Calculated properties

Compound	Symmetry	Functional	Bulk modulus [GPa]
CoPtTe4	P2/m	r2SCAN+rVV10	56
CaBiS2F	P4/nmm	r2SCAN+rVV10	63